Simulation summary

rev-vdW-DF2 predicts that the coincidence interface of NiAl(110) with two sheets of graphene (matched at 9:20 surface cells, rotated by 30°, graphene strained by 0.8% and -1.2%) (remark: not checked against measurements; an idealized interface) has a W_sep for cleavage within the NiAl, interfacial NiAl layer left on the interface of 3.55 J m-2. r²SCAN predicts that the coincidence interface of NiAl(110) with Si-terminated 3C-SiC(111) (matched at 10:14 surface cells, rotated by 10.9°, SiC strained by 1.4% and -0.6%) (remark: not checked against measurements; an idealized interface) has a W_sep for cleavage within the NiAl, interfacial NiAl layer left on the interface of 3.46 J m-2. GGA-PBEsol predicts that the coincidence interface of NiAl(110) with Ta-terminated WC-type TaN(0001) (matched at 13:20 surface cells, rotated by 16.1°, TaN strained by 1.5% and -0.6%) (remark: not checked against measurements; an idealized interface) has a W_sep for cleavage within the NiAl, interfacial NiAl layer left on the interface of 3.20 J m-2.